Simulation summary

* SiF₄ (I4̄3m), at 2 GPa: LDA (VWN) calculated minimum direct band gap 8.549 eV